Simulation summary

formula  system  functional  remark  ²⁹Si a_iso [MHz]  anisotropic part b of the silicon-29 hyperfine interaction (where A∥ = a + 2b) [MHz]
4H-SiC  F_i–Sc_Si pair, 4H polytype, charge +1, spin 1/2, on the quasi-cubic site of Si, about Cs symmetry, nucleus: Si with 4 C at 1.86 to 1.89 Å, 4.47 Å from the atom with the most spin, mean of 2 alike  DFT-HSE06  rough, as it's sensitive to the k-mesh; the isotropic part lacks core polarization  -2.66  -2.50